Computed values

Crystal  Symmetry  System  Method  Remark  Result  expt.
yttrium tantalate  Cmmm  -  r²SCAN  -  a 6.923 Å; b-axis lattice constant 7.139 Å; cell length c 3.225 Å; mass density 6.955 g/cm3; mean distance to the closest neighbouring atom 2.026 Å  YTaO4 (phase not stated): density 7.5 g/cm³ (Nb-activated phosphor)
ordered Ga0.5Al0.5P  P-4m2  (001)-plane biaxial strain: +1.5%  PBE+D4  without LO-TO splitting  maximum zone-center phonon frequency (no LO-TO splitting) 445 cm⁻¹  -
Sr6CN2Te  P4/mmm  -  SevenNet-0 (machine-learned potential)  -  lowest Γ-point phonon frequency excluding acoustic modes (imaginary reported as negative) -169.1 cm⁻¹  -
LaYCo4P4  C2/m  treated as non-magnetic  WC  doubtful: it includes the strain energy of another functional's geometry  E − E(FM start) 58.61 meV per Co atom  -
Mn2IrCo  C2/m  at 7.5 GPa  MACE-MPA-0 (machine-learned potential)  not the ground state  volume 11.5 Å3/atom  -
Ga3Al3N5P  P3m1  -  PET-MAD-S 1.6 (machine-learned potential)  -  bulk elastic modulus 165 GPa  -
HgZn2SeTe2  P3m1  (0001)-plane biaxial strain: -3.6%  Stillinger-Weber (force field)  -  strain-induced change in total energy 23.27 meV per atom; mean in-plane stress (negative in compression) -4.205 GPa  -
In2S3  R-3c  -  PBE  -  calculated bandgap 0.26 eV  In2S3 (I41/amd): band gap 2.1 eV
Ho3CoGa3  Pnma  -  PBE  -  volume 20.8 Å3/atom  -
Co2Pt3Si10  I4/mmm  -  PET-MAD-S 1.6 (machine-learned potential)  -  volume 14.5 Å3/atom  -
ordered Mg1.5Zn1.5Ga2N4  C2  -  PBEsol  -  conduction-band effective mass 0.13 m₀  -
Ge3P4  P63/m  -  PET-MAD-S 1.6 (machine-learned potential)  -  volume 23.8 Å3/atom  -
BeReN2  P63/mmc  -  MACE-MPA-0 (machine-learned potential)  -  volume 8.3 Å3/atom  -
ordered Cd0.25Zn0.75S  P3m1  -  Stillinger-Weber (force field)  -  volume 21.0 Å3/atom  -
ordered NaMg0.5Hg0.5  P63/mmc  -  PET-MAD-S 1.6 (machine-learned potential)  -  G_VRH 7.57 GPa; Young's modulus (Voigt–Reuss–Hill average) 20.31 GPa; C11 35.96 GPa; C12 25.15 GPa; C13 11.97 GPa; C33 28.02 GPa  -
VCr2  P-3m1  -  revTPSS  -  DOS at EF 1.045 states/eV per atom; avg. Fermi velocity vF 3.662 10⁵ m/s  -